At the DFT-PBEsol level, Ga at the Cd position (Ga(Cd)) in Pt₃CdO₆ in Cmmm, #65 (site fraction 1/4) (remark: doubtful) shows a total spin magnetic moment of the cell of 0.000 Bohr magnetons and a largest atomic spin magnetic moment of 0.000 Bohr magnetons.
At the DFT-r2SCAN level, TmPtP in P6̄m2, #187 shows a DOS within ~0.4 eV of E_F of 1.478 states/eV per atom, a spin polarization around the Fermi energy of -72.24 % and a largest atomic spin magnetic moment of 1.566 Bohr magnetons.
According to r2SCAN+D3(BJ), a neutral B vacancy (V(B)) (site 1 of 3) in Sr₂H₃B₅O₁₁ in C2, #5 (42-atom supercell) has a total spin magnetic moment of the cell of 3 Bohr magnetons and a largest atomic spin magnetic moment of 0.566 Bohr magnetons.
At the DFT-r2SCAN level, Fe at the Mo position (Fe(Mo)) in scheelite-type barium molybdate(VI) in I4₁/a, #88 (site fraction 1/4) shows a total spin magnetic moment of the cell of 1.997 Bohr magnetons and a largest atomic spin magnetic moment of 1.370 Bohr magnetons.
According to DFT-r2SCAN, NbV₃Mo₂Al₂ in C2, #5 has an E_form of -0.22 eV/atom.
At the rVV10 level, a sheet of VSnPtSe6 in Cm (2 layers) shows a cleavage energy E_cl of 0.52 J m⁻².
At the DFT-r2SCAN level, PtSnS in Pca21 shows a mean atomic volume of 19.5 Å^3/atom.
According to DFT-PBEsol, the (101) surface of YPdBi2 in P4/nmm (8.2 Å film) has a surface energy γ of 0.82 J m⁻².
At the DFT-r2SCAN level, HfTi2Ru4Al in Pmmm shows a DOS within ~0.4 eV of E_F of 0.365 states/eV per atom, a G_Hill of 109.2 GPa, a Young's modulus (Voigt–Reuss–Hill average) of 281.3 GPa, an energy relative to the composition-weighted average of Hf₃Ru₄Al and Ti₃Ru₄Al in their Pmmm forms of 25.32 meV atom⁻¹, a Poisson's ratio (Voigt–Reuss–Hill average) of 0.288 and a longitudinal wave speed c_L in a polycrystal of 6.085 km s⁻¹.
At the rMS-RPBEl level, SrLaCoH₆(110) in F4̄3m, #216 (7.7-Å-thick slab) (remark: doubtful) shows a magnetic moment of 0.22 μB/atom.
According to r2SCAN+rVV10, TiVSi₄(001) in C2/m, #12 (7.1-Å-thick slab) has a vacuum work function of 4.48 eV.
At the DFT-PBEsol level, Zr₂Ni₂InSb in I4̄2d, #122 shows a mean atomic volume of 18.6 Å^3/atom.
At the SevenNet-0 (machine-learned potential) level, dibarium germanate in Ama2, #40 shows a mean atomic volume of 18.7 Å^3/atom.
According to PBEsol+DMFT, LuCuO3 in R-3c has a highest long-lived on-site d-electron moment in the paramagnetic (PM) phase of 0.128 Bohr magnetons, a max. d-shell μ_inst of 0.951 Bohr magnetons and a m*/m_band of 1.351.
According to r2SCAN+rVV10, a neutral F vacancy (3-fold site) in BaLaF5 in C2/c (28-atom cell, from the pure elements) (remark: doubtful: it includes the strain energy of another functional's geometry) has a formation enthalpy of 6.75 eV.
At the r2SCAN+SOC level, VMo₂C₂(112̄0) in R3̄m, #166 (7.4-Å-thick slab) (remark: doubtful: it includes the strain energy of another functional's geometry) shows a surface energy γ of 3.04 J m⁻².
At the DFT-HSE06 level, MgIn₂SnO₆ in R3, #146 shows an electron band mass of 0.25 m_e.
At the SCAN level, the (110) surface of Sr2Sc2O5 in C2/m (7.7 Å film) shows an ionization energy of 4.11 eV.
According to DFT-HSE06, Ti₄GeN₃ in P6₃/mmc, #194 has a C33 of 400.0 GPa, a C44 of 163.5 GPa and a Poisson's ratio (Voigt–Reuss–Hill average) of 0.244.
At the DFT-r2SCAN level, Br at the Se position (Br(Se)) in chalcopyrite silver gallium diselenide (site fraction 1/16) shows an energy of substitution of 1.08 eV.
At the MACE-MPA-0 (machine-learned potential) level, Cd at the Al position (Cd(Al)) (site 2 of 3) in Y₂MnPt₃Al₄ in C222, #21 (site fraction 1/12) shows an energy of substitution of 1.37 eV.
According to BEEF-vdW, AlBNP(112̄0) in P3m1, #156 (9.5-Å-thick slab) has an electron affinity of 3.58 eV.
At the vdW-DF-cx level, Au at the Cu position (Au(Cu)) in CuAsO₄ in I4̄, #82 (site fraction 1/4) shows a computed energy of the lowest unoccupied state relative to the highest occupied state of 0.606 eV.
According to MACE-MPA-0 (machine-learned potential), TiPt₃Si₆ in P3m1, #156 (remark: without LO-TO splitting) has a highest-frequency Γ mode without LO–TO splitting of 338 1/cm.